Simulation summary

- AlN in F-43m, (110) surface, 9.3 Å film: HSE06@PBE calculated energy gap 3.9 eV; vs experimental value: bulk AlN (zincblende, F-43m): band gap = 5.4 eV (0 K)
- ordered In0.25Ga0.5Al0.25As in Cm: PET-OMAD-S (machine-learned potential) volume 24 Å^3/atom
- ordered PtGe0.375Si0.625 in Pm, bismuth-on-germanium substitution (BiGe) (next to 2 Ge and 6 Pt), 1 out of 6: DFT (r2SCAN) DOS near E_F (about ±0.4 eV) 0.282 states/eV per atom
- GeSi3C4 in P3m1, B substituting for C (site 4 of 4), 1 in 16: DFT-PBEsol substitution energy E_sub 2.0 eV
- ZrSnTe in P4/nmm, neutral Zr interstitial, 24-atom cell: DFT-PBE max. displacement of host atoms 0.363 Å
- Pd1 Pt3 Si2 in Amm2, neutral vacant palladium site (VPd) (site 1 of 2), relative to the pure elements, supercell of 36 atoms: DFT (r2SCAN) (remark: doubtful: it includes the strain energy of another functional's geometry) formation energy 0.9 eV
- ZrTiSeS5 in Pm: vdW-DF-cx (remark: doubtful: it includes the strain energy of another functional's geometry) formation energy from the elements -1.2 eV atom⁻¹
- 3C-SiC, (110) surface plane, hydrogen-terminated film, 9.2 Å thick: DFT (LDA) calculated minimum direct band gap 1.951 eV; vs experimental value: bulk SiC (3C, F-43m): smallest direct gap = 6.0 eV (298 K)
- Cl6 Cs1 In1 Li1 Rb1 in F-43m, cadmium-on-indium substitution (CdIn), 1 out of 4: DFT-PBE (remark: doubtful: the moment doesn't fit the electron count, so bands are partly filled on this k-mesh) calculated largest spacing between adjacent energy levels near the Fermi level 3.027 eV, calculated energy gap between occupied and unoccupied states 0.000 eV
- D1a MoNi4, (110) surface plane, 8.1 Å thin film: DFT-PBEsol work function φ 4.7 eV
- ordered Sc0.5In0.5N in R-3m: DFT-PBE electron band mass 0.42 m_0
- orthorhombic Bi2Se3 in Pnma, (001) surface, 22.9 Å film: LAK conduction band minimum below the vacuum level 4.2 eV
- Cd1 Sm1 in Pm-3m, (110) surface plane, 5.5 Å thin film: DFT (r2SCAN) work function φ 3.1 eV
- Al1 As2 In2 Sb1 in Imm2, (010) surface plane, 8.6 Å thin film: DFT-PBEsol surface energy 0.6 J m⁻²
- Ag1 As2 Co1 Sr1 in P4/nmm, (100) surface plane, 6.5 Å thin film: vdW-DF-C09 work function φ 3.6 eV
- Mg5 O6 Zn1 in P2/m, fluorine-on-oxygen substitution (FO) (site 1 of 4), 1 out of 12: DFT-PBE a-axis lattice constant 5.298 Å, b 3.057 Å, c lattice constant 7.474 Å, average of the 6 shortest interatomic distances from the doping site 2.257 Å, volume change per atom 4.174 %
- ordered Ge1.5Si1.5N4 in P-6, carbon-on-nitrogen substitution (CN) (next to 3 Si), C doping level: 6.25%: DFT (LDA) total magnetization of the cell 1 μ_B, maximum spin magnetic moment on a single atom 0.227 μ_B
- Cu in Fm-3m, (311) surface plane, 10.7 Å thin film: DFT-PBE DOS near E_F (about ±0.2 eV) 0.267 states/eV per atom
- Ca1 Mg2 Sb2 in P-3m1, (10-11) surface plane, 7.1 Å thin film: hybrid DFT (HSE06) conduction band minimum below the vacuum level 3.5 eV
- Ca1 Ge1 Mg1 in F-43m, (110) surface plane, 19.2 Å thin film: WC (remark: doubtful: it includes the strain energy of another functional's geometry) surface energy 0.9 J m⁻²
- Re1 S3 Se1 V1, two-dimensional crystal: hybrid DFT (HSE06) calculated energy gap 1.6 eV
- LiBO2 in I-42d, (110) surface, 4.5 Å film: HSE06@PBE conduction band minimum below the vacuum level 0.9 eV
- wurtzite AlAs, (11-20) surface plane, 6.1 Å thin film: DFT-PBEsol VBM depth below vacuum 5.5 eV; vs experimental value: AlAs (F-43m): ionisation energy = 6 eV
- Pt1 S1 Se1 in P2_1/m: PBE+D3(BJ) formation energy from the elements -0.4 eV atom⁻¹